formula & space group & system & functional & result & measured \\
\hline
AlGaP$_{2}$ & R3m & biaxial ε$_{∥}$ = +1.5%, (0001) plane & PBEsol & minimum optical phonon frequency ω$_{min}$ at the Γ point (imaginary modes negative) 90.59 cm⁻¹ & - \\
NiTe & R$\bar{3}$m & - & r2SCAN+rVV10 & minimum optical phonon frequency ω$_{min}$ at the Γ point (imaginary modes negative) 73.96 cm⁻¹ & - \\
t-NbLaO$_{4}$ & - & - & PBEsol & minimum optical phonon frequency ω$_{min}$ at the Γ point (imaginary modes negative) 78.84 cm⁻¹; ⟨ε$_{∞}$⟩ 4.768; isotropically averaged refractive index n(λ → ∞) 2.184; signed birefringence (n$_{ε}$ − n$_{ω}$) -0.050 & NbLaO4 (fergusonite, C2/c): refractive index = 2.094 (single crystal, middle principal value) \\
Zn$_{3}$Zr$_{2}$Si & Pmm2 & fixed Zr$_{2}$Zn$_{3}$Ga cell & PBEsol & minimum optical phonon frequency ω$_{min}$ at the Γ point (imaginary modes negative) 92.87 cm⁻¹ & - \\
Na$_{2}$K$_{2}$STe & P4mm & - & PET-OMat-S (machine-learned potential) & minimum optical phonon frequency ω$_{min}$ at the Γ point (imaginary modes negative) 56.56 cm⁻¹ & - \\
Pd$_{3}$Cs$_{2}$Se$_{4}$ & Fmmm & - & HSE06 & minimum optical phonon frequency ω$_{min}$ at the Γ point (imaginary modes negative) 40.98 cm⁻¹ & - \\
CdAg$_{2}$GeTe$_{4}$ & I$\bar{4}$2m & - & LDA & minimum optical phonon frequency ω$_{min}$ at the Γ point (imaginary modes negative) 20.72 cm⁻¹ & - \\
Al$_{3}$InP$_{2}$As$_{2}$ & P$\bar{4}$m2 & - & r²SCAN & minimum optical phonon frequency ω$_{min}$ at the Γ point (imaginary modes negative) 64.50 cm⁻¹; average κ$_{L}$ at 300 K 21.98 W m-1 K-1; 300 K lattice thermal conductivity (LTC) transverse to the c axis 26.36 W m-1 K-1; κ$_{L}$,c(300 K) 13.21 W m-1 K-1; Tr(κ$_{L}$)/3 at 300 K with zero isotopic mass variance 22.00 W m-1 K-1 & - \\
Pd$_{3}$Mo & I4/mmm & - & AM05 & minimum optical phonon frequency ω$_{min}$ at the Γ point (imaginary modes negative) 147.6 cm⁻¹ & - \\
GaAl3N3As & P3m1 & -2.4% biaxial strain in the (0001) plane & PET-OMAD-S (machine-learned potential) & minimum optical phonon frequency ω$_{min}$ at the Γ point (imaginary modes negative) 78.47 cm⁻¹ & - \\
RuMgO$_{4}$F & C2/m & - & r²SCAN & minimum optical phonon frequency ω$_{min}$ at the Γ point (imaginary modes negative) -65.57 cm⁻¹ & - \\
YPdAu4 & F-43m & - & HSE06 & minimum optical phonon frequency ω$_{min}$ at the Γ point (imaginary modes negative) 32.21 cm⁻¹ & - \\